First-principles data

cubic HfAl7 (space group Fm-3m)
functional: r2SCAN meta-GGA
states at the Fermi level per eV per atom of its element (Hf 5d): 0.92
states at the Fermi level per eV per atom of its element (Al 3p): 0.30

tetragonal BaMg6Sn2 (space group P4/mmm)
functional: r2SCAN meta-GGA
states at the Fermi level per eV per atom of its element (Ba 5d): 0.31
states at the Fermi level per eV per atom of its element (Sn 5s): 0.033
states at the Fermi level per eV per atom of its element (Sn 5p): 0.30

orthorhombic MgPd4In (space group Cmmm)
functional: r2SCAN meta-GGA
states at the Fermi level per eV per atom of its element (Pd 4d): 0.25
states at the Fermi level per eV per atom of its element (In 5s): 0.088
states at the Fermi level per eV per atom of its element (In 5p): 0.45

orthorhombic TiPt4Zn3 (space group Pmma)
functional: r2SCAN meta-GGA
states at the Fermi level per eV per atom of its element (Ti 3d): 0.79
states at the Fermi level per eV per atom of its element (Pt 5d): 0.15
states at the Fermi level per eV per atom of its element (Zn 3d): 0.007

cubic WBe22 (space group Fd-3m)
functional: r2SCAN meta-GGA
states at the Fermi level per eV per atom of its element (W 5d): 0.54

tetragonal AgAu2GaTe4 (space group I-42m)
functional: r2SCAN+rVV10
states at the Fermi level per eV per atom of its element (Ag 4d): 0.20
states at the Fermi level per eV per atom of its element (Au 5d): 0.39
states at the Fermi level per eV per atom of its element (Ga 4s): 0.018
states at the Fermi level per eV per atom of its element (Ga 4p): 0.075
states at the Fermi level per eV per atom of its element (Te 5s): 0.010
states at the Fermi level per eV per atom of its element (Te 5p): 0.84

AuBi (space group Fm-3m)
functional: r2SCAN+rVV10
states at the Fermi level per eV per atom of its element (Au 5d): 0.11
states at the Fermi level per eV per atom of its element (Bi 6s): 0.018
states at the Fermi level per eV per atom of its element (Bi 6p): 0.68

tetragonal Ti5Fe4Cu (space group P4/mmm)
functional: r2SCAN meta-GGA
states at the Fermi level per eV per atom of its element (Ti 3d): 0.52
states at the Fermi level per eV per atom of its element (Fe 3d): 0.42
states at the Fermi level per eV per atom of its element (Cu 3d): 0.20

monoclinic Ti4InSn (space group C2/m)
functional: r2SCAN meta-GGA
states at the Fermi level per eV per atom of its element (Ti 3d): 0.86
states at the Fermi level per eV per atom of its element (In 5s): 0.008
states at the Fermi level per eV per atom of its element (In 5p): 0.15
states at the Fermi level per eV per atom of its element (Sn 5s): 0.010
states at the Fermi level per eV per atom of its element (Sn 5p): 0.12

hexagonal HfIrAl (space group P-62m)
functional: r2SCAN meta-GGA
states at the Fermi level per eV per atom of its element (Hf 5d): 0.46
states at the Fermi level per eV per atom of its element (Ir 5d): 0.37
states at the Fermi level per eV per atom of its element (Al 3p): 0.35

Ta3Si2 (space group P4/mbm)
functional: r2SCAN meta-GGA
states at the Fermi level per eV per atom of its element (Ta 5d): 0.80
states at the Fermi level per eV per atom of its element (Si 3p): 0.12

orthorhombic SrCu5P2 (space group Immm)
functional: r2SCAN meta-GGA
states at the Fermi level per eV per atom of its element (Sr 4d): 0.38
states at the Fermi level per eV per atom of its element (Cu 3d): 0.12
states at the Fermi level per eV per atom of its element (P 3p): 0.36

monoclinic Hf2Ti4Au3C3 (space group C2/c)
functional: r2SCAN meta-GGA
states at the Fermi level per eV per atom of its element (Hf 5d): 0.67
states at the Fermi level per eV per atom of its element (Ti 3d): 0.94
states at the Fermi level per eV per atom of its element (Au 5d): 0.15
states at the Fermi level per eV per atom of its element (C 2p): 0.095

orthorhombic CrFe4Ga (space group Imma)
functional: r2SCAN meta-GGA
states at the Fermi level per eV per atom of its element (Cr 3d): 0.88
states at the Fermi level per eV per atom of its element (Fe 3d): 0.55
states at the Fermi level per eV per atom of its element (Ga 4s): 0.042
states at the Fermi level per eV per atom of its element (Ga 4p): 0.15

cubic MgZrPtAu (space group F-43m)
functional: r2SCAN meta-GGA
states at the Fermi level per eV per atom of its element (Zr 4d): 1.09
states at the Fermi level per eV per atom of its element (Pt 5d): 0.27
states at the Fermi level per eV per atom of its element (Au 5d): 0.13

cubic Sc3Ni20B6 (space group Fm-3m)
functional: r2SCAN meta-GGA
states at the Fermi level per eV per atom of its element (Sc 3d): 0.28
states at the Fermi level per eV per atom of its element (Ni 3d): 0.59
states at the Fermi level per eV per atom of its element (B 2p): 0.31